Computed values

Crystal  System  Method  Remark  Passivation reaction energy (negative if exothermic) exchanging atoms with orthorhombic S8 and N2 molecules (Fermi level at mid-gap of Si) [eV]
an N dangling bond (backed by two Si) with S in place of the N near the interface of nitrided SiO2 on Si(110)  0.2 Å into the Si from interface 2  HISS  one site in one model; the defect moves or rebonds away from this site; not checked against measurements  0.08